We ran r2SCAN on V8Ni2O15 (space group C2/c, No. 15) and found that its net moment is 0.40 μB/atom.